Calculated properties

1. LaAgGa2Al [I-4m2]: LDA V/N 19.4 Å^3/atom